Computed values

compound, space group, theory, remark, total-energy difference E − E_P-43m [meV/atom]
AuSnSb, P3m1, PBEsol+D3(BJ), doubtful: it includes the strain energy of another functional's geometry, -54.50